DFT results

* low-density a-InGaZnO4 model with ρ = 5.24 g·cm⁻³, In atom (neighbours O at 2.06, 2.13, 2.18, 2.19, 2.26 and 2.46 Å; nearest metal Zn at 2.97 Å; 5.59 Å from the defect) at an O vacancy (charge +1; the missing O was bonded to 2 In and 1 Ga; nearest metals In at 1.9 Å, In at 2.0 Å, Ga at 2.1 Å, Ga at 2.9 Å and In at 3.5 Å): HSE06 on r2SCAN geometries (remark: not checked against measurements; a learned potential made the glass; this method's Ga and In couplings were 30 to 70% too small in two measured radicals; the isotropic part lacks core polarization; this form is never the stable one in HSE06) isotropic hyperfine constant A_iso of ¹¹⁵In 87.0 MHz, ¹¹⁵In hyperfine coupling tensor principal component (smallest in magnitude) 84.0 MHz, principal value of A(¹¹⁵In) with the second-largest magnitude 84.0 MHz, largest-magnitude eigenvalue of the In-115 hyperfine matrix 94.0 MHz